Computed values

When ScAlO3 (space group Pm-3m) is calculated with r²SCAN, the mass density is 4.24 g/cc, the energy above the convex hull of competing phases is 440 meV/atom and the atomization energy per atom is 6.37 eV per atom. Measurements on ScAlO3 (perovskite, Pnma) find a density of 4.28 g/cm³.

When tetradymite (Bi₁₄Te₁₃S₈) is calculated with r2SCAN+D4, the mass density is 7.15 g/cc and the energy above the convex hull of competing phases is 17 meV/atom.

We ran r²SCAN on niobium stannide (space group #86) and found that its mass density is 8.45 g/cc, its energy above the convex hull of competing phases is 228 meV/atom, its atomization energy per atom is 5.64 eV per atom and its electronic DOS g(E_F) is 0.72 per eV per atom. Measurements on Nb3Sn (Cr3Si type, Pm-3n) find a density of 8.95 g/cm³.

When Ba₂NdSbO₆ (space group #148) is calculated with r²SCAN, the mass density is 6.68 g/cc and the energy above the convex hull of competing phases is -89 meV/atom.

We ran r2SCAN+rVV10 on Ca₄S₃ (space group #166) and found that its mass density is 2.36 g/cc, its energy above the convex hull of competing phases is 43 meV/atom, its atomization energy per atom is 4.67 eV per atom and its electronic DOS g(E_F) is 0.18 per eV per atom.

When Ca₇Mg₂₄NiO₃₂ (space group #69) is calculated with r2SCAN0, the mass density is 3.68 g/cc and the energy above the convex hull of competing phases is 95 meV/atom.

When ScInTe₂ (space group #166) is calculated with r²SCAN, the mass density is 5.59 g/cc, the energy above the convex hull of competing phases is 24 meV/atom, the atomization energy per atom is 3.73 eV per atom and the electronic DOS g(E_F) is 0.10 per eV per atom.

We ran r²SCAN on ordered Cu₂Te₂.₅Se₀.₅ (space group #59) and found that its mass density is 6.72 g/cc, its energy above the convex hull of competing phases is 84 meV/atom, its atomization energy per atom is 2.96 eV per atom and its electronic DOS g(E_F) is 0.58 per eV per atom.

We ran optB86b-vdW on Sr₃Ir (space group #62) and found that its mass density is 5.55 g/cc, its energy above the convex hull of competing phases is 4 meV/atom and its electronic DOS g(E_F) is 0.57 per eV per atom.

When rhombohedral bismuth(III) telluride is calculated with r2SCAN+rVV10, the mass density is 7.59 g/cc, the energy above the convex hull of competing phases is -64 meV/atom and the atomization energy per atom is 2.79 eV per atom. Measurements on it find a density of 7.73 g/cm³ (tetradymite) and a cohesive energy of 2.34 eV per atom (heats of formation).

We ran r2SCAN+D4 on 1T-PtS2 (space group P-3m1) and found that its mass density is 7.58 g/cc and its energy above the convex hull of competing phases is -87 meV/atom. As measured, it has a density of 7.85 g/cm³ (300 K).

We ran PBEsol on CaPt₄Ga₂ (space group #136) and found that its mass density is 13.44 g/cc, its energy above the convex hull of competing phases is 30 meV/atom and its electronic DOS g(E_F) is 0.38 per eV per atom.

We ran HSE06 on Rb₃LiNb₄(PO₄)₈ (space group #1) and found that its mass density is 2.92 g/cc and its energy above the convex hull of competing phases is 9 meV/atom.

When MgSb4Se7 (space group P-3m1) is calculated with r2SCAN+rVV10, the mass density is 5.63 g/cc, the energy above the convex hull of competing phases is 24 meV/atom and the atomization energy per atom is 3.12 eV per atom.

When La₄SeS₂ (space group #166) is calculated with r²SCAN, the mass density is 5.63 g/cc, the energy above the convex hull of competing phases is 48 meV/atom, the atomization energy per atom is 5.44 eV per atom and the electronic DOS g(E_F) is 0.59 per eV per atom.

We ran r²SCAN on Ca₂Pd₂Ga (space group #43) and found that its mass density is 5.57 g/cc, its energy above the convex hull of competing phases is 14 meV/atom, its atomization energy per atom is 3.83 eV per atom and its electronic DOS g(E_F) is 0.45 per eV per atom.

We ran r²SCAN on Ca₃YIn₄ (space group #123) and found that its mass density is 4.99 g/cc, its energy above the convex hull of competing phases is 6 meV/atom, its atomization energy per atom is 3.08 eV per atom and its electronic DOS g(E_F) is 0.46 per eV per atom.

We ran r2SCAN+rVV10 on Hg₃In₂Se₃S₃ (space group #146) and found that its mass density is 6.33 g/cc, its energy above the convex hull of competing phases is 64 meV/atom and its atomization energy per atom is 2.67 eV per atom.

We ran r²SCAN on AgCd₂AlS₄ (space group #121) and found that its mass density is 4.36 g/cc, its energy above the convex hull of competing phases is 0 meV/atom and its atomization energy per atom is 3.41 eV per atom.

When K2Cd3GeP4 (space group Cm) is calculated with r²SCAN, the mass density is 4.04 g/cc, the energy above the convex hull of competing phases is 41 meV/atom, the atomization energy per atom is 2.56 eV per atom and the electronic DOS g(E_F) is 0.11 per eV per atom.

When Dy₂AuBi₄ (space group #115) is calculated with r2SCAN+rVV10, the mass density is 11.49 g/cc, the energy above the convex hull of competing phases is 57 meV/atom and the electronic DOS g(E_F) is 0.42 per eV per atom.

When Ti₂Ta₂In (space group #139) is calculated with r²SCAN, the mass density is 10.44 g/cc, the energy above the convex hull of competing phases is -2 meV/atom, the atomization energy per atom is 5.69 eV per atom and the electronic DOS g(E_F) is 0.91 per eV per atom.

We ran r²SCAN on Y2OS2 (space group P21/c) and found that its mass density is 4.43 g/cc, its energy above the convex hull of competing phases is 11 meV/atom and its atomization energy per atom is 6.35 eV per atom.

We ran r²SCAN on Nb₈Al₁₆C₂₀F (space group #166) (spin polarisation off) and found that its mass density is 4.71 g/cc, its atomization energy per atom is 6.13 eV per atom and its electronic DOS g(E_F) is 0.154 per eV per atom.